First-principles data

Q: What does PBE0-D3(BJ) give for the gas-phase reaction SbCl2(NiPr2) → SbCl2 + NiPr2?
A: The Sb-N bond length to the leaving ligand in the reactant is 1.980 angstrom, the sum of Wiberg-Mayer bond orders to the leaving ligand is 0.96, the compliance-based force constant of the bond that breaks is 327 N/m, the sum of Bader atomic charges over the leaving ligand in the reactant is -0.44 e and the vertical electronic dissociation energy (unrelaxed fragments) is 257 kJ mol⁻¹.

Task: estimate the PBE0-D3(BJ) result for the gas-phase reaction Sb(NHMe)3 → Sb(NHMe)2 + NHMe.
Answer: Sb-N bond length to the leaving ligand in the reactant 2.032 angstrom, sum of Wiberg-Mayer bond orders to the leaving ligand 0.83, compliance-based force constant of the bond that breaks 256 N/m, sum of Bader atomic charges over the leaving ligand in the reactant -0.52 e and vertical electronic dissociation energy (unrelaxed fragments) 280 kJ mol⁻¹

Q: What does PBE0-D3(BJ) give for the gas-phase reaction SbMe2(NCO) → SbMe2 + NCO?
A: The Sb-N bond length to the leaving ligand in the reactant is 2.046 angstrom, the sum of Wiberg-Mayer bond orders to the leaving ligand is 0.71, the compliance-based force constant of the bond that breaks is 232 N/m, the sum of Bader atomic charges over the leaving ligand in the reactant is -0.67 e and the vertical electronic dissociation energy (unrelaxed fragments) is 352 kJ mol⁻¹.